First-principles data

- Ti6Mn5Co in Immm: r2SCAN+SOC magneto-crystalline anisotropy energy E_MCA 0.0026 meV per magnetic atom, magnetic anisotropy field H_K 0.14 T
- PdAu2F6 in P-1: r2SCAN+rVV10 and r2SCAN polaron mass for holes 8.1 mₑ